cubic Sn3As4 in P-43m, cubic | revTPSS | reciprocal of the direction-averaged inverse hole effective mass: 0.366 m₀ | arithmetic mean of the Voigt and Reuss shear moduli: 22.66 GPa | Hill Young's modulus EH: 57.37 GPa | c11: 60.92 GPa | c12: 30.80 GPa
monoclinic W3Ge2Si4 in Cm, monoclinic, (001) biaxial strain, ε = +0.75% | PET-OMat-S (machine-learned potential) | strain energy: 1.995 meV atom⁻¹ | average in-plane stress (tensile positive): 2.943 GPa
orthorhombic Al3As2Sb in Imm2, orthorhombic, (001) biaxial strain, ε = +1% | HSE06@PBE | theoretical bandgap energy: 1.65 eV
hexagonal LiCaP in P-62m, hexagonal | HSE06@PBE | theoretical bandgap energy: 2.35 eV
orthorhombic HfTi2NbN4 in Pmm2, orthorhombic, at a pressure of 6 GPa | DFT (PBEsol) | theoretical bandgap energy: 0.00 eV
Co2SSe in P3m1 | rev-vdW-DF2 | lattice parameter a: 3.522 Å | c-axis lattice parameter: 18.44 Å | density ρ: 5.758 g cm⁻³ | average nearest-neighbor distance ⟨dNN⟩: 2.177 Å
rhombohedral RuCoSi4 in R-3m, rhombohedral | LAK (remark: doubtful: it includes the strain energy of another functional's geometry) | heat of formation: -0.17 eV atom⁻¹
orthorhombic Ta3NbS8 in Imm2, orthorhombic | DFT (LDA) | heat of formation: -1.42 eV atom⁻¹
Al5Ga3Te4Se4, two-dimensional crystal | DFT (PBE) (remark: doubtful) | EA: 3.75 eV
tetragonal Co2NiSi6 in I4/mmm, tetragonal | DFT (PBEsol) | cell volume per atom: 12.6 Å³/atom
tetragonal MoO2, uniaxially strained by +3.6% along [001] | DFT (PBE) | net magnetic moment μ: 0.67 Bohr magnetons per atom
tetragonal BaClBr in P4/nmm, tetragonal | GW (G0W0@PBE) (remark: doubtful: differences from other cells or methods may come from unequal k-meshes, smearings or other settings) | theoretical bandgap energy: 6.59 eV
trigonal Cd2ZnCl6 in P-3m1, trigonal | r2SCAN+D3(BJ) | theoretical Eg (direct): 4.339 eV
V2S3Te in P3m1 | DFT (r2SCAN) | theoretical bandgap energy: 0.00 eV
Cd2HgSSe2 in I-4m2 | Stillinger-Weber (force field) | lowest ω_opt(Γ) (< 0 if imaginary): 68.55 cm-1
face-centered cubic Co | DFT (PBEsol) | Debye temperature from elastic constants: 535.7 K; vs measured: Debye temperature 410 K (cubic)